Q: What does r2SCAN+U and HSE06 give for SrCaCrNbO6 (Pc)?
A: The C46 is -0.8 GPa.